DFT results

r2SCAN shifted to the HSE06 gap gives CdCr2Se3S (Imm2) a refractive index extrapolated to infinite wavelength of 2.93, a high-frequency dielectric constant of 8.56, a n at 589 nm of 3.65, a birefringence in the long-wavelength limit of 0.008, a birefringence (λ = 589 nm) of 0.063 and an absorption threshold for vertical transitions at α = 1 μm⁻¹ of 1.91 eV.

r2SCAN shifted to the HSE06 gap gives K2SrP2O7 (P2_1/c) a refractive index extrapolated to infinite wavelength of 1.56, a high-frequency dielectric constant of 2.43, a n at 589 nm of 1.57, a birefringence in the long-wavelength limit of 0.023, a birefringence (λ = 589 nm) of 0.024 and an Abbe coefficient of 78.

r2SCAN shifted to the HSE06 gap gives AcCrPoO6 (P-31c) a refractive index extrapolated to infinite wavelength of 2.30, a high-frequency dielectric constant of 5.27, a n at 589 nm of 2.87, a birefringence in the long-wavelength limit of 0.425, a birefringence (λ = 589 nm) of 1.098 and an absorption threshold for vertical transitions at α = 1 μm⁻¹ of 2.20 eV.

r2SCAN shifted to the HSE06 gap predicts that BaLuCuS3 (barium lutetium copper sulfide) (Cmcm) has a refractive index extrapolated to infinite wavelength of 2.43, a high-frequency dielectric constant of 5.89, a n at 589 nm of 2.56, a birefringence in the long-wavelength limit of 0.068, a birefringence (λ = 589 nm) of 0.076 and an absorption threshold for vertical transitions at α = 1 μm⁻¹ of 2.77 eV.

r2SCAN+rVV10 shifted to the HSE06 gap predicts that Ag2Al2Te3S (C2) has a refractive index extrapolated to infinite wavelength of 2.64, a high-frequency dielectric constant of 6.95, a n at 589 nm of 2.90, a birefringence in the long-wavelength limit of 0.065, a birefringence (λ = 589 nm) of 0.081 and an absorption threshold for vertical transitions at α = 1 μm⁻¹ of 2.42 eV.

r2SCAN+U shifted to the HSE06 gap gives Fe2O(PO4) (C2/c) a refractive index extrapolated to infinite wavelength of 2.49, a high-frequency dielectric constant of 6.20, a n at 589 nm of 1.67, a birefringence in the long-wavelength limit of 0.787, a birefringence (λ = 589 nm) of 0.639 and an absorption threshold for vertical transitions at α = 1 μm⁻¹ of 0.97 eV.

r2SCAN+rVV10 shifted to the HSE06 gap gives Cs2TlSbO4 (I-4) a refractive index extrapolated to infinite wavelength of 1.90, a high-frequency dielectric constant of 3.62, a n at 589 nm of 1.97, a birefringence in the long-wavelength limit of 0.050, a birefringence (λ = 589 nm) of 0.057 and an Abbe coefficient of 15.

r2SCAN shifted to the HSE06 gap gives Na3Mg2H7 (sodium magnesium hydride) (I4/mmm) a refractive index extrapolated to infinite wavelength of 1.74, a high-frequency dielectric constant of 3.03, a n at 589 nm of 1.79, a birefringence in the long-wavelength limit of 0.009, a birefringence (λ = 589 nm) of 0.010 and an Abbe coefficient of 22.

r2SCAN+U+rVV10 shifted to the HSE06 gap predicts that Rb3Mn2GeCl9 (P-3m1) has a refractive index extrapolated to infinite wavelength of 1.86, a high-frequency dielectric constant of 3.46, a n at 589 nm of 1.91, a birefringence in the long-wavelength limit of 0.001, a birefringence (λ = 589 nm) of 0.004 and an Abbe coefficient of 21.

r2SCAN shifted to the HSE06 gap gives Li2O2 (lithium oxide) (Pnma) a refractive index extrapolated to infinite wavelength of 1.63, a high-frequency dielectric constant of 2.65, a n at 589 nm of 1.64, a birefringence in the long-wavelength limit of 0.347, a birefringence (λ = 589 nm) of 0.363 and an Abbe coefficient of 64.

r2SCAN shifted to the HSE06 gap predicts that PmCuMgSe3 (promethium copper magnesium selenide) (P2_1/m) has a refractive index extrapolated to infinite wavelength of 2.72, a high-frequency dielectric constant of 7.39, a n at 589 nm of 3.01, a birefringence in the long-wavelength limit of 0.168, a birefringence (λ = 589 nm) of 0.209 and an absorption threshold for vertical transitions at α = 1 μm⁻¹ of 2.00 eV.

r2SCAN shifted to the HSE06 gap predicts that Cs2NpF6 (cesium neptunium fluoride) (P-3m1) has a refractive index extrapolated to infinite wavelength of 1.52, a high-frequency dielectric constant of 2.30, a n at 589 nm of 1.53, a birefringence in the long-wavelength limit of 0.021, a birefringence (λ = 589 nm) of 0.022 and an Abbe coefficient of 82.

r2SCAN+rVV10 shifted to the HSE06 gap gives CsTlB2Cl8 (R-3) a refractive index extrapolated to infinite wavelength of 1.73, a high-frequency dielectric constant of 3.00, a n at 589 nm of 1.76, a birefringence in the long-wavelength limit of 0.007, a birefringence (λ = 589 nm) of 0.008 and an Abbe coefficient of 41.

r2SCAN+U+rVV10 shifted to the HSE06 gap predicts that Rb2VI4Cl2 (C2/m) has a refractive index extrapolated to infinite wavelength of 2.24, a high-frequency dielectric constant of 5.03, a n at 589 nm of 1.89, a birefringence in the long-wavelength limit of 0.096, a birefringence (λ = 589 nm) of 0.989 and an absorption threshold for vertical transitions at α = 1 μm⁻¹ of 1.52 eV.

r2SCAN shifted to the HSE06 gap gives CuCoSiS4 (Imma) a refractive index extrapolated to infinite wavelength of 3.27, a high-frequency dielectric constant of 10.7, a n at 589 nm of 4.12, a birefringence in the long-wavelength limit of 0.111, a birefringence (λ = 589 nm) of 0.234 and an absorption threshold for vertical transitions at α = 1 μm⁻¹ of 1.69 eV.

r2SCAN shifted to the HSE06 gap gives beta-ZnMoO4 a refractive index extrapolated to infinite wavelength of 2.38, a high-frequency dielectric constant of 5.64, a n at 589 nm of 2.48, a birefringence in the long-wavelength limit of 0.197, a birefringence (λ = 589 nm) of 0.229 and an Abbe coefficient of 17.